Simulation summary

m-WO₃(001), clean surface, lateral cell area of 1.08 nm²; r2SCAN+rVV10; valence band maximum of the slab's upper half relative to vacuum -8.25 eV; E_CBM − E_vac for the slab's top half -6.83 eV
pseudomorphic Al₀.₂₅Ga₀.₇₅N/GaN(0001), Ga atom (bonded to 3 N at 1.97 to 2.08 Å and 1 Ga at 2.67 Å; 1.8 Å from the defect's centre; 0.9 Å into the GaN from the interface at the Ga face (0001) of GaN) at an N vacancy (charge -1; 1.6 Å into the GaN from the interface at the Ga face (0001) of GaN) in a stack; HSE06 ΔSCF (remark: atoms' shifts narrowly missed their lab check; one small model of the interface; the alloy is an ordered stand-in); XPS binding-energy shift of Ga 2p from the same atom's defect-free value -0.86 eV
H interstitial in amorphous In-Si-O (In:Si = 5:1), sample mean; HISS + transition-state theory with r2SCAN prefactors (remark: a learned potential made the glass; the activation energy is too high, to judge by measurements on In-Ga-Zn oxides); log10(D [cm²/s]) (q = +1, T = 100 °C) -20.3; log10(D [cm²/s]) (q = +1, T = 200 °C) -16.3; log10(D [cm²/s]) (q = +1, T = 300 °C) -13.7; log10(D [cm²/s]) (q = +1, T = 400 °C) -11.8
TiC (Fm-3m), S migration by the interstitial mechanism, at rest S takes a site of C and pushes that atom out, at the highest saddle for diffusion in three dimensions, S next to 2 C and 2 Ti; r2SCAN meta-GGA (remark: rough, from a coarse k-mesh); V_rel 19.9 Å3
reaction of adsorbed MoBr₄ with adsorbed SiH₃ to adsorbed MoBr₃ and adsorbed SiH₃Br on Mo/Si-terminated tetragonal MoSi₂(110); harmonic transition-state theory on RPBE//rev-vdW-DF2; log10 of the forward rate coefficient in s⁻¹ per surface site at 200 °C, for unit coverages of the reactants 5.8; log10 of the forward rate coefficient in s⁻¹ per surface site at 300 °C, for unit coverages of the reactants 7.1; log10 of the forward rate coefficient in s⁻¹ per surface site at 400 °C, for unit coverages of the reactants 8.1; base-10 logarithm of the per-site reverse rate constant in s⁻¹ at 300 °C and unit coverages 9.8
amorphous InGaZnO4 (cooled at 3 K/ps), O atom (bonded to 1 In, 1 Ga and 1 Zn; 3.56 Å from the defect) at an O vacancy with one H 2.1 Å away (charge -1; as H on metal; the missing O was bonded to 2 In, 1 Ga and 1 Zn; the metals nearest to the vacant site are In at 1.3 Å, In at 2.1 Å, Ga at 2.3 Å, Zn at 2.7 Å and Ga at 3.4 Å); r2SCAN meta-GGA (remark: not checked against measurements; a learned potential made the glass; metals trap two of the electrons, and in HSE06 such forms are almost never as stable as charge +1; without the cell's charged background, about 0.2 eV higher per unit of positive charge; with the core hole its sign may differ); initial-state O 1s core-level binding energy shift relative to the O average in the defect-free film -0.32 eV; initial-state ΔBE(O 1s) vs. the same atom without the defect -0.08 eV
tetragonal SrTiO3 (I4/mcm), Co on Ti's site, charge -2, spin 3/2, about Ci symmetry, nucleus: Co with 6 O at 2.05 Å, part of the defect and with the most spin; r2SCAN on HSE06 geometries (remark: transition-metal guests' couplings missed their lab check; some of the distortion may be the host's own; the orbital term is left out, and may be large; in a test radical the isotropic part was over 25% off the all-electron value); one-third of the trace of the ⁵⁹Co hyperfine tensor -150 MHz; anisotropic ⁵⁹Co hyperfine parameter b (A∥ = a + 2b) 29.1 MHz
monoclinic hafnia (P2₁/c), magnesium-vacancy pair (Mg_Hf–V_O), O site with 4 Hf ligands, mean bond length 2.20 Å, net spin moment 1 μB when the charge is -1 and 0 μB when it is -2, metastable geometry at charge -1; r2SCAN meta-GGA (remark: this method missed its lab check); trap level Et − Ev (−2/−1) 3.57 eV; trap depth Ec − Et (−2/−1) 1.02 eV
GaAl₇N₈ (Cm), calcium incorporated on the aluminum sublattice (Ca_Al), atomically ordered alloy, substitution at the 2a Wyckoff site, 4 neighbouring N atoms, average site–N distance 1.90 Å; r2SCAN with HSE06 band edges + a polaron self-interaction correction (remark: such peaks were too low in GaN; this method missed its lab check on levels); PL peak position for radiative electron capture by the 0 charge state 3.13 eV
diamond-cubic germanium, platinum substitutional (Pt_Ge), at the measured lattice, charge -1, spin 1/2, about Cs symmetry, nucleus: Ge with 4 Ge at 2.45 Å, 6.26 Å from the atom with the most spin, mean of 2 alike; HSE06 hybrid DFT (remark: sensitive to the k-mesh); site spin magnetisation (Voronoi-cell integration) 0.012 electrons; l = 0 projected spin population in the atom's PAW sphere 0.002 electrons; p-orbital spin population in the atom's PAW sphere 0.005 electrons
Ti(N(CH3)2)2Cl2 adsorbed on Al-terminated γ-TiAl(110) precovered with 7.3 Cl per nm², simulation cell of 1.37 nm² in the surface plane; r2SCAN+rVV10//rev-vdW-DF2 (remark: the same calculation in rev-vdW-DF2 missed its lab check on clean surfaces; the surface itself rearranges; the layer rearranges into a lower form than its reference; the layer has a lower arrangement that the search missed; the search may have missed a lower arrangement of the layer; may include a further rebuilding of the surface; the layer is metastable; the slab's lower magnetic state isn't used); adsorption energy (negative values indicate binding) -0.93 eV
(CH₃)₃CNH₂* → CH₃C(CH₂)(CH₃)NH₂* + H*, Ru(0001), 1.9 chd nm⁻² precoverage, 1.59 nm² cell, chd: 1,3-cyclohexadiene; RPBE//rev-vdW-DF2 (remark: any barrier to entering the layer is left out); transition-state energy relative to the gas-phase reactant 1.24 eV
HfSiO4 (I41/amd), F on O's site next to Ti on Hf's site, charge -1, Cs symmetry; RPBE at r2SCAN's lattice; fluorine–silicon bond distance in the defect center 1.651 Å
a shorted capacitor of polar (Pca21) Hf0.5Zr0.5O2 (001) between Ti-ended TiN(111) electrodes, 8 cation planes thick, ordered alloy, rock-salt TiN strained to fit the film, abrupt single-domain model, polarization counted from cubic fluorite, with 1/2 H added for each outermost cation at its top interface, polarized away from the top interface; PBEsol on r2SCAN+rVV10 geometries (remark: not checked against measurements; the film became distorted at an interface); out-of-plane electric field Ez inside the film (negative if antiparallel to P) -3.0 MV/cm
Rh (rhodium metal) (Fm3̄m), under [221] uniaxial tensile stress; DFT (PBEsol) (remark: not checked against measurements; in r2SCAN an instability sets in before the peak); ε_eng at peak tensile stress 10 %
amorphous In-Zn oxide (In:Zn = 5:1), O atom (bonded to 3 In and 1 Zn; to 3 In without the defect; 3.10 Å from the defect) at an O vacancy holding one H (charge -1; as H on metal; the missing O was bonded to 4 In; nearest metals In at 2.0 Å, In at 2.2 Å, In at 2.3 Å, In at 2.4 Å and Zn at 3.3 Å); r2SCAN meta-GGA (remark: not checked against measurements; a learned potential made the glass; it may ionize in a larger cell; metals trap two of the electrons, and in HSE06 such forms are almost never as stable as charge +1; without the cell's charged background, about 0.2 eV higher per unit of positive charge; with the core hole its sign may differ); initial-state O 1s core-level binding energy shift relative to the O average in the defect-free film -0.13 eV; initial-state ΔBE(O 1s) vs. the same atom without the defect 0.09 eV